Simulation summary

- Cd4Hg2S5Se [P3m1], Bi substituting for Hg (next to 1 S and 3 Se), 1 in 6: PBEsol substitution energy E$_{sub}$ 1.0 eV